{"compound": "SrCd2", "space_group": "Imma", "system": "r2SCAN structure, axes a < b < c", "method": "PBEsol", "a-axis ρ₀λ figure of merit in the constant-mean-free-path approximation [×10⁻¹⁶ Ω m²]": 18.4, "product of bulk resistivity and electron mean free path for current along b, with constant mean free path [×10⁻¹⁶ Ω m²]": 20.6, "(ρ₀λ)_c, constant mean free path [×10⁻¹⁶ Ω m²]": 19.6, "ρλ (constant λ, from direction-averaged σ) [×10⁻¹⁶ Ω m²]": 19.5}
{"compound": "B2 PdCu", "system": "r2SCAN structure", "method": "HSE06", "ρ₀λ figure of merit in the constant-mean-free-path approximation [×10⁻¹⁶ Ω m²]": 12.4}
{"compound": "Y3Os", "space_group": "Pnma", "system": "r2SCAN structure, axes c < a < b", "method": "PBEsol", "a-axis ρ₀λ figure of merit in the constant-mean-free-path approximation [×10⁻¹⁶ Ω m²]": 33.4, "product of bulk resistivity and electron mean free path for current along b, with constant mean free path [×10⁻¹⁶ Ω m²]": 32.4, "(ρ₀λ)_c, constant mean free path [×10⁻¹⁶ Ω m²]": 30.1, "ρλ (constant λ, from direction-averaged σ) [×10⁻¹⁶ Ω m²]": 31.9}
{"compound": "LaPdIn2", "space_group": "Cmcm", "system": "r2SCAN structure, axes a < c < b", "method": "PBEsol", "a-axis ρ₀λ figure of merit in the constant-mean-free-path approximation [×10⁻¹⁶ Ω m²]": 18.0, "product of bulk resistivity and electron mean free path for current along b, with constant mean free path [×10⁻¹⁶ Ω m²]": 16.2, "(ρ₀λ)_c, constant mean free path [×10⁻¹⁶ Ω m²]": 17.0, "ρλ (constant λ, from direction-averaged σ) [×10⁻¹⁶ Ω m²]": 17.0}
{"compound": "tetragonal LaNiBN", "space_group": "P4/nmm, No. 129", "system": "r2SCAN structure", "method": "r2SCAN+SOC", "a-axis ρ₀λ figure of merit in the constant-mean-free-path approximation [×10⁻¹⁶ Ω m²]": 10.2, "(ρ₀λ)_c, constant mean free path [×10⁻¹⁶ Ω m²]": 20.3, "ρλ (constant λ, from direction-averaged σ) [×10⁻¹⁶ Ω m²]": 12.2}
{"compound": "Mo₂GaC MAX phase", "space_group": "P6₃/mmc, No. 194", "system": "r2SCAN structure", "method": "PBEsol", "a-axis ρ₀λ figure of merit in the constant-mean-free-path approximation [×10⁻¹⁶ Ω m²]": 7.59, "(ρ₀λ)_c, constant mean free path [×10⁻¹⁶ Ω m²]": 15.8, "ρλ (constant λ, from direction-averaged σ) [×10⁻¹⁶ Ω m²]": 9.18}
{"compound": "tetragonal CaPb", "space_group": "P4/mmm, No. 123", "system": "r2SCAN structure", "method": "r2SCAN+SOC", "remark": "the lattice has imaginary phonons at 295 K in one or more functionals", "a-axis ρ₀λ figure of merit in the constant-mean-free-path approximation [×10⁻¹⁶ Ω m²]": 13.3, "(ρ₀λ)_c, constant mean free path [×10⁻¹⁶ Ω m²]": 44.1, "ρλ (constant λ, from direction-averaged σ) [×10⁻¹⁶ Ω m²]": 17.3}
{"compound": "orthorhombic Sc₄BCl₆", "space_group": "Pbam, No. 55", "system": "r2SCAN structure, axes c < a < b", "method": "HSE06", "a-axis ρ₀λ figure of merit in the constant-mean-free-path approximation [×10⁻¹⁶ Ω m²]": 416, "product of bulk resistivity and electron mean free path for current along b, with constant mean free path [×10⁻¹⁶ Ω m²]": 388, "(ρ₀λ)_c, constant mean free path [×10⁻¹⁶ Ω m²]": 23.1, "ρλ (constant λ, from direction-averaged σ) [×10⁻¹⁶ Ω m²]": 62.1}